CdMnTe2 (No. 65), bismuth-on-tellurium substitution (next to 4 Cd and 2 Mn), substituted fraction x = 1/16
functional: LDA
remark: doubtful
net μ_spin per cell: 0.058 μB
maximum spin magnetic moment on a single atom: 4.553 μB

Zr2O3Se (No. 25), vanadium-on-zirconium substitution (next to 6 O), substituted fraction x = 1/8
functional: PBE
net μ_spin per cell: 1 μB

α-quartz silica (No. 154), gallium-on-silicon substitution, substituted fraction x = 1/9
functional: PBE
net μ_spin per cell: 0.999 μB
maximum spin magnetic moment on a single atom: 0.153 μB

Ba3Mn2O8 (R-3m), neutral Ba vacancy (6-fold site), 26-atom cell
functional: PBEsol
net μ_spin per cell: 6 μB
maximum spin magnetic moment on a single atom: 1.479 μB

SnGe3Si2N8 (No. 6), neutral nitrogen vacancy (site 1 of 8), periodic cell with 28 atoms
functional: PBEsol
remark: doubtful
net μ_spin per cell: 0.187 μB
maximum spin magnetic moment on a single atom: 0.034 μB

Mg2VBr6 (P-31m), Cd substituting for Mg, 1 in 6
functional: r2SCAN
net μ_spin per cell: 9 μB
maximum spin magnetic moment on a single atom: 2.643 μB

alpha-cristobalite-like carbon dioxide, antimony-on-carbon substitution, doped with 25% antimony
functional: PBEsol
net μ_spin per cell: 0.989 μB
maximum spin magnetic moment on a single atom: 0.154 μB

ZB indium arsenide, germanium-on-arsenic substitution, substituted fraction x = 1/16
functional: rSCAN
remark: doubtful
net μ_spin per cell: 0.422 μB
maximum spin magnetic moment on a single atom: 0.044 μB

Al3NO3 (R-3m), Si substituting for N, 1 in 4
functional: revTPSS
remark: doubtful
net μ_spin per cell: 0.105 μB
maximum spin magnetic moment on a single atom: 0.025 μB

InGa3Al2P2As4 (No. 1), neutral aluminum vacancy (site 1 of 4), periodic cell with 24 atoms
functional: r2SCAN
remark: doubtful: the moment doesn't fit the electron count, so bands are partly filled on this k-mesh
net μ_spin per cell: 0.711 μB
maximum spin magnetic moment on a single atom: 0.120 μB

wurtzite zinc sulphide (No. 186), neutral hydrogen interstitial, 36-atom supercell at -0.5% (0001) epitaxial strain
functional: PBE+D4
remark: doubtful: the moment doesn't fit the electron count, so bands are partly filled on this k-mesh
net μ_spin per cell: 0.750 μB
maximum spin magnetic moment on a single atom: 0.166 μB

SrMg2N2 (P-3m1), Sb substituting for Mg, 12.5% Sb
functional: PBE+D3(BJ)
remark: doubtful
net μ_spin per cell: 0.111 μB
maximum spin magnetic moment on a single atom: 0.035 μB

In2Ga2SSe3 (No. 156), germanium-on-gallium substitution (next to 1 In and 3 Se), +1% biaxial strain in the (0001) plane (indexed on the ordered cell), 1 in 8
functional: PBE+D3(BJ)
remark: doubtful: the moment doesn't fit the electron count, so bands are partly filled on this k-mesh
net μ_spin per cell: 0.556 μB
maximum spin magnetic moment on a single atom: 0.080 μB

rutile MgF2 (P42/mnm), neutral Mg vacancy, 24-atom cell
functional: PBE+D3
remark: doubtful: the moment doesn't fit the electron count, so bands are partly filled on this k-mesh
net μ_spin per cell: 1.04 μB
maximum spin magnetic moment on a single atom: 0.169 μB

chalcopyrite AGSe, antimony-on-selenium substitution, doped with 6.25% antimony
functional: PBE+D3(BJ)
remark: doubtful
net μ_spin per cell: 0.911 μB

Sn2GeS2Se4, arsenic-on-selenium substitution (site 1 of 4) in a sheet, doped with 25% arsenic
functional: PBE
remark: doubtful
net μ_spin per cell: 0.193 μB
maximum spin magnetic moment on a single atom: 0.035 μB

Sn3SiGe5C9 (No. 157), antimony-on-tin substitution, substituted fraction x = 1/6
functional: PW91
remark: doubtful
net μ_spin per cell: 0.004 μB
maximum spin magnetic moment on a single atom: 0.000 μB

CdZnTe2 (No. 156), lithium-on-cadmium substitution, doped with 11.1% lithium and biaxially strained by -0.5% in the (0001) plane
functional: rSCAN
remark: doubtful
net μ_spin per cell: 0.000 μB
maximum spin magnetic moment on a single atom: 0.000 μB

vacancy-ordered double perovskite rubidium hexachlorostannate (No. 225), neutral tin vacancy, periodic cell with 36 atoms
functional: PBE+D3(BJ)
remark: doubtful: the run may have ended in a false, metastable or unconverged electronic or spin state
net μ_spin per cell: 4 μB
maximum spin magnetic moment on a single atom: 0.803 μB

diamond (carbon), substitutional boron, substituted fraction x = 1/32
functional: r2SCAN+D3(BJ)
remark: doubtful
net μ_spin per cell: 0.000 μB
maximum spin magnetic moment on a single atom: 0.000 μB

ZrSiC2 (No. 156), neutral zirconium vacancy (site 2 of 3), periodic cell with 36 atoms
functional: PBE
remark: doubtful
net μ_spin per cell: 0.483 μB
maximum spin magnetic moment on a single atom: 0.062 μB

4H-SiC (P63mc), N substituting for C (site 2 of 2), 1 in 16
functional: HSE06
remark: doubtful
net μ_spin per cell: 0.500 μB
maximum spin magnetic moment on a single atom: 0.007 μB

ZrTiS3Se (No. 156), phosphorus-on-selenium substitution, substituted fraction x = 1/4
functional: r2SCAN+D3(BJ)
remark: doubtful
net μ_spin per cell: 0.312 μB
maximum spin magnetic moment on a single atom: 0.079 μB

Ge3Si3N8 (No. 174), oxygen-on-nitrogen substitution (next to 3 Ge), doped with 6.25% oxygen
functional: LDA
remark: doubtful
net μ_spin per cell: 0.004 μB
maximum spin magnetic moment on a single atom: 0.000 μB